## the Σ3 (22-1)/(001)[1-10] asymmetric tilt grain boundary in fcc Al
PBEsol + Landauer transport results
remark: the same calculation in r2SCAN missed its lab check
specific resistance: 0.222 fΩ m²
mean electron reflection probability (incident from the (22-1) grain): 22.8 %
mean electron reflection probability (incident from the (001) grain): 27.2 %
Landauer conductance per area: 1.125 ×10¹⁵ S/m²

## gas-phase reaction BH2Me → BHMe + H
a collision-limit estimate on ωB97M(2)//PBE0-D3(BJ) results
remark: not checked against measurements
log10 of an upper bound on the high-pressure rate constant in s⁻¹ (200 °C): -31.5
log10 of an upper bound on the high-pressure rate constant in s⁻¹ (300 °C): -23.1
log10 of an upper bound on the high-pressure rate constant in s⁻¹ (400 °C): -17.2

## fcc Rh(111) / 1 atomic plane of bcc W(110) / fcc Rh(111) junction, listed from the bottom up, matched at 6:5:6 surface cells, strained by up to 2.6%, each crystal's close-packed rows turned from the last one's by 19° then 19°, the two leads twinned
r2SCAN + Landauer transport results
remark: this method missed its lab check on sharp joins of pure metals; an idealized interface; a layer is distorted or partly rebuilt; it has moments that may be an artifact
specific resistance: 0.984 fΩ m²
mean electron reflection probability: 68.7 %
Landauer conductance per area: 0.6988 ×10¹⁵ S/m²

## α-cristobalite SiO2(101) at a single-silanol coverage of 4.9 groups/nm², etch step (*O)3SiH + HF(g) → (*O)3SiF + H2(g) (HF replacing H), 1.63 nm² cell
transition-state theory on rev-vdW-DF2//r2SCAN+rVV10 results
remark: r2SCAN+rVV10 missed its lab check on barriers
log10 of the rate of crossing the barrier in s⁻¹ (from the gas at 1 Torr, per free site, 250 °C): -7.4
log10 of the rate of crossing the barrier in s⁻¹ (from the gas at 1 Torr, per free site, 600 °C): -3.2
log10 of the rate constant of crossing the barrier in s⁻¹ (from the adsorbed state, 25 °C): -15.4
log10 of the rate constant of crossing the barrier in s⁻¹ (from the adsorbed state, 250 °C): -3.4
log10 of the rate constant of crossing the barrier in s⁻¹ (from the adsorbed state, 600 °C): 3.0

## W (110), bare, reaction AlEt3 → AlEt2* + Et* (AlEt3 = triethylaluminium) at a full inhibitor layer of aniline (bound by aniline → C6H6N* + ½ H2; 2.0 per nm²), 1.48 nm² cell
r2SCAN+rVV10 results
remark: not checked against measurements
transition-state energy (relative to the separated reactants): -1.70 eV
activation barrier (from the adsorbed state): 0.38 eV
shift of the transition-state energy by the inhibitor (inhibited less uninhibited surface, each at its best site): 1.02 eV
reaction energy (from the separated reactants to the adsorbed products): -2.80 eV

## hydroxylated monoclinic HfO2 (-111) facet with 2.3 terminal OH and 2.3 μ-OH groups per nm², C atom (in C5H5Ru; bonded to H, 2 C and Ru; one of 5 alike) of the adsorbed product of the step O-H* + RuCp2 → O-Ru(C5H5)* + CpH, coverage 0.76 per nm²
PBEsol ΔSCF on r2SCAN+rVV10 geometries results
remark: its lab check passed, but had no case like this; the product may have lower forms
core-level C 1s binding energy (from the vacuum level of the adsorbate-free surface, calibrated to one measured line): 290.06 eV

## the aqueous cleavage of the Sc-N bond of Sc(OH)2(H2O)-NHSc(OH)2(H2O) (a cluster model of ScN) by HF2⁻, 3 further explicit waters, etchant at 1 mol/L, a path on which the metal first binds the new group
PBE0-D3(BJ)/SMD//B3LYP-D4 results
remark: this method missed its lab check; the change with temperature is unreliable; the metal has fewer neighbors than in many solids, so may react far more easily than its film; the metal may hold too few waters; ωB97M-V's barriers on metals are below measured ones; forms with a further bridge, which can be much lower, were left out
log10 of the Eyring rate per bond in s⁻¹ (80 °C, 1 mol/L of etchant): 6.3

## the aqueous cleavage of the Zn-O bond of Zn(OH)(H2O)2-OIn(OH)2(H2O) (a cluster model of an oxide of In, Ga, Zn or Sn, such as IGZO or ITO) by acid hydrolysis with H3O⁺, 3 further explicit waters, etchant at 1 mol/L, hydrolysis
B3LYP-D4/C-PCM results
remark: this method missed its lab check; the metal has fewer neighbors than in many solids, so may react far more easily than its film; the metal may hold too few waters; ωB97M-V's barriers on metals are below measured ones; forms with a further bridge, which can be much lower, were left out
Gibbs energy rise at 25 °C (between the two points that set ωB97M-V's barrier): 27.1 kJ/mol

## rhombohedral indium gallium zinc oxide (ZnInGaO4) (R3m), Ca_Ga center, ordered model, charge -1, no free-carrier scattering, 1e20 defects/cm³
PBEsol (partly with r2SCAN force constants) + T-matrix and Boltzmann transport results
remark: the same calculation in r2SCAN missed its lab check on dopants that give free carriers; the defect's scattering is probably a little low; the real, disordered material conducts heat much less well
lattice thermal conductivity at 300 K (perpendicular to c): 22.7 W/(m K)
lattice thermal conductivity at 300 K (along c): 17.2 W/(m K)

## the reaction BC* → B* + C* on Si-terminated IrSi(011) (axes b < a < c)
harmonic transition-state theory on r2SCAN+rVV10//rev-vdW-DF2 results
remark: the same calculation in rev-vdW-DF2 missed its lab check on barriers; the surface itself rearranges
log10 of the forward rate constant in s⁻¹ (200 °C): -2.5
log10 of the forward rate constant in s⁻¹ (300 °C): 0.2
log10 of the forward rate constant in s⁻¹ (400 °C): 2.1

## gas-phase reaction Sc(NEtMe)3 → Sc(NEtMe)2 + NEtMe
ωB97M-V//PBE0-D3(BJ) results
remark: not checked against measurements
bond dissociation enthalpy at 298 K: 367.3 kJ/mol
Gibbs energy of reaction at 298 K and 1 bar: 306 kJ/mol
Gibbs energy of reaction at 500 K and 1 bar: 263 kJ/mol
Gibbs energy of reaction at 700 K and 1 bar: 221 kJ/mol

## gas-phase ligand exchange Ru(C2H5)Cp(CO)2 + SiH3N(CH3)2 → Ru(N(CH3)2)Cp(CO)2 + SiH3CH2CH3
transition-state theory with Eckart tunneling on ωB97M-V//ωB97X-D3(BJ) results
remark: not checked against measurements; part of the path wasn't followed, so the barrier may be higher
log10 of the rate constant in cm³ molecule⁻¹ s⁻¹ (100 °C, high-pressure limit): -52.0
log10 of the rate constant in cm³ molecule⁻¹ s⁻¹ (200 °C, high-pressure limit): -44.5
log10 of the rate constant in cm³ molecule⁻¹ s⁻¹ (300 °C, high-pressure limit): -39.6
log10 of the rate constant in cm³ molecule⁻¹ s⁻¹ (400 °C, high-pressure limit): -36.1